DFT results

Tl5VO5 [P1], spin polarization neglected / r²SCAN+rVV10 / calculated smallest direct gap 1.66 eV
Ta2ReAu3 [P4/nmm] / r²SCAN, with independent particles / optical constant k of the film at 365 nm 3.14 / index of refraction of the film at 365 nm 3.48
Tl2In10Sn3Te19 [C2] / r²SCAN+rVV10 / lattice thermal conductivity along the most conductive direction at 300 K (BTE, r2SCAN) 0.31 W/m-K
beryllium nitride [P213] / r²SCAN+rVV10 / E_f -1.1 eV per atom; vs experimental value: Be3N2 (Ia-3): formation enthalpy -134.7 kcal/mol (298 K)
Hf2TiNb3O9N3 [P21] / HSE06 (remark: without LO-TO splitting) / highest Γ-point phonon frequency 827 1/cm
aluminum orthoborate [P6322], temperature: 300, grain: 20 / Boltzmann equation in PET-MAD, on a structure that the potential relaxed and DFT didn't / κC/(κP + κC) at 300 K (phonon BTE, ML potential) 1.45 % / MLIP-BTE ratio of four-phonon to total scattering for heat-conducting modes at T = 300 K 3.6 % / cutoff MFP giving half of the total lattice thermal conductivity at 300 K by the BTE with a machine-learned force field 27.7 nm / κL along a at 300 K (MLIP, BTE) 26.06 W/m-K / lattice contribution to the thermal conductivity along b at 300 K (Boltzmann transport, ML interatomic potential) 26.06 W/m-K / lattice thermal conductivity along the c axis at 300 K (BTE, MLIP) 27.31 W/m-K
Zr3Be4Se [P-6m2], spin-orbit: if heavy / r²SCAN / electrical resistivity of a square nanowire 8 nm wide at 300 K (r2SCAN, with any SOC correction) 44.4 μΩ·cm
monoclinic aluminum niobate [C2/m], gap: HSE06, wavelength: 193, period: 100, width: 30, height: 150 / an index that was given by hand (remark: with an index that was given by hand) / wire-grid extinction ratio (ER) at λ = 193 nm 62.4 dB / WGP transmittance at 193 nm 28 % / index of refraction of the film at 193 nm 2.22 / optical constant k of the film at 193 nm 1.17
ScTiSbO6 [P312] / HSE06 / calculated Eg 4.4 eV
MgAl2SiN4 [Pc] / DD-RSH-CAM / calculated Eg 6.3 eV
Fe3Pd2 [I4/mmm] / r²SCAN / volumetric mass density 9.49 g/cc / E_compound − E_competing phases 2 meV/atom / cohesive energy 4.54 eV per atom / DOS at EF 0.59 per eV per atom
Fe4Co3IrAl5Si3 [R3m], spin-orbit: if heavy / Ziman's formula (on r²SCAN's electron-phonon coupling, with PBEsol's spin-orbit correction) / phonon-limited TCR at 300 K (r2SCAN, including any SOC correction) 0.449 % per K
AlZr8N7 [P63/mmc] / r²SCAN / width of the spectral range with hyperbolic behavior 0.00 eV / chroma C* 10 / perceptual lightness L* 85 / colour coordinate a* 2 / b* component in CIE L*a*b* color space 10 / lowest principal plasma energy 2.59 eV
rock-salt ThN [Fm-3m] / r²SCAN / lowest principal plasma energy 6.67 eV / intermediate-to-maximum principal plasma frequency ratio 1 / solar absorptance of a flat surface 35 % / T_vis (daylight, 10 nm thick film) 68 % / localised surface plasmon Q factor (−ε1/ε2) for 633 nm light 1.31 / reflectance (633 nm) 67 %
CaNb2O4 [Pbcm] / r²SCAN with independent particles and HSE06's gap / spread in the absorption edge across light polarizations 0.35 eV / independent-particle electronic dielectric constant 7.49 / theoretical maximum solar cell efficiency for a film 30 nm thick 7.0 % / optical absorption coefficient α at 589 nm 0.00 per μm
BeSb2 [I41/amd] / r²SCAN / magnetic moment 0.0 Bohr magnetons per atom
(01-15) Sn4Bi surface [R-3m] / r²SCAN / surface energy γ 0.3 J/m²
CuZn2AlTe4 [I-4] / DD-r²SCANH with spin-orbit coupling / calculated Eg 2.0 eV
wurtzite BeSe [P63mc], gap: G0W0 / MPB, on r²SCAN+rVV10 with the gap of G₀W₀@r²SCAN / shortest wavelength with anomalous dispersion in a waveguide 543 nm
Bi6SeO12 [R-3] / HSE06 / calculated Eg 3.0 eV
cubic germanium telluride / HSEsol / E_f 0.0 eV per atom; vs experimental value: GeTe (R3m): formation enthalpy -7.8 kcal/mol (298 K)
Si7P8 [C2/m] / HSE06 / calculated smallest direct gap 1.27 eV / volumetric mass density 1.86 g/cc / E_compound − E_competing phases 31 meV/atom
Cu6SnSb [P-6m2] / r²SCAN / calculated Eg 0.0 eV
Ba3Sn2O5S2 [I4/mmm] / DD-RSH-CAM with spin-orbit coupling / calculated bandgap difference (lowest direct − fundamental, DD-RSH-CAM) 0.00 eV